N₂H₄ on Ir(211) with 1.8 preadsorbed CH₂CHCH₂ per nm², slab cell with a surface area of 1.09 nm² by rev-vdW-DF2 → net Bader charge on the adsorbate 0.25 e, work function change on adsorption -0.89 eV, highest harmonic wavenumber of the adsorbate 3400 cm-1
H₂O₂ on EtCp-precovered Rh(111) (1.9 EtCp/nm²), slab cell with a surface area of 1.57 nm² by rev-vdW-DF2 → net Bader charge on the adsorbate -0.11 e, work function change on adsorption 0.18 eV, highest harmonic wavenumber of the adsorbate 3336 cm-1
atomic F on Si-terminated Mo₃Si(110) with 17.7 Si per nm² preadsorbed, slab cell with a surface area of 1.35 nm² by rev-vdW-DF2 (remark: the search may have missed a lower arrangement of the layer) → net Bader charge on the adsorbate -0.87 e, work function change on adsorption 0.29 eV, highest harmonic wavenumber of the adsorbate 602 cm-1
RuCp2 adsorbed on Ru(0001) precovered with 3.8 CO per nm², slab cell with a surface area of 1.59 nm² by rev-vdW-DF2 → net Bader charge on the adsorbate 0.18 e, work function change on adsorption -1.28 eV, highest harmonic wavenumber of the adsorbate 3155 cm-1